First-principles data

PBE run on Na2(OH)I in Cmcm finished: theoretical density = 1.96 g/cm³, decomposition energy ΔEd (compound minus competing phases) = 26 meV per atom, atomisation energy per atom = 3.05 eV per atom
HSE06+D3 run on BaZr2SnSe6 in P2_1/m finished: net spin moment = 0.00 μB/atom
HSE06 run on Mg4CdZnN4 in R-3m finished: calculated band gap Eg = 2.22 eV
r2SCAN run on CuFe2Cr3S8 in R3m finished: ΔHf = -0.82 eV per atom